Calculated properties

According to r2SCAN+rVV10, GaK3Sb2 in Ibam, No. 72 has a calculated bandgap of 0.96 eV.
At the r2SCAN+rVV10 level, Cs3Pd4Sn2 in Fmm2 shows a mass per unit volume of 5.05 g/cm^3, an energy relative to competing phases of 42 meV/atom, a cohesive energy per atom of 3.34 eV atom⁻¹ and an electronic density of states at the Fermi level N(E_F) of 0.55 per eV per atom.